Computed values

Crystal  Method  Remark  Result
S0.48Te0.47Sb0.05 glass  r2SCAN+rVV10  a learned potential made the glass  cv (harmonic, 500 K) 0.299 kJ/(kg K); cv (harmonic, 600 K) 0.301 kJ/(kg K)
amorphous Hf–Al–Mg–O (21.2 at.% Hf, 8.9 at.% Al, 7.1 at.% Mg and 62.8 at.% O)  r2SCAN+rVV10  a learned potential made the glass  cv (harmonic, 500 K) 0.422 kJ/(kg K); cv (harmonic, 600 K) 0.439 kJ/(kg K)
Zn0.7Mg0.25In0.05O1.03 glass  r2SCAN+rVV10  a learned potential made the glass  mass density (ρ) 4.954 g/cc; Young's modulus E 93.266 GPa; average number of nearest neighbors per cation 4.163; average bond distance 1.993 Å; E_form -1.846 eV atom⁻¹
In0.5Hf0.26Zr0.24O1.75 glass  r2SCAN+rVV10  a learned potential made the glass  cv (harmonic, 100 K) 0.151 kJ/(kg K); cv (harmonic, 150 K) 0.223 kJ/(kg K); cv (harmonic, 200 K) 0.279 kJ/(kg K); cv (harmonic, 250 K) 0.319 kJ/(kg K); cv (harmonic, 300 K) 0.348 kJ/(kg K); cv (harmonic, 400 K) 0.384 kJ/(kg K)